Computed values

(11-20) hexagonal BaZnGe surface [P6₃/mmc, No. 194], 6.6 Å thick film; DFT-PBEsol; specific surface energy 0.86 J/m2
(1 0 0) orthorhombic Ti₆O surface [Cmmm, No. 65], 8.8 Å thick film; DFT-r2SCAN; specific surface energy 2.11 J/m2
(0 1 0) orthorhombic SrPd₂Al surface [Pmmn, No. 59], 13.7 Å thick film; DFT-PBEsol; specific surface energy 1.22 J/m2
hcp Co [P63/mmc], (0001) surface, 13.9 Å film; LDA (VWN) (remark: doubtful: it includes the strain energy of another functional's geometry); specific surface energy 2.77 J/m2; vs expt.: Co (β (HCP), P63/mmc): mean surface energy = 2.1 J/m²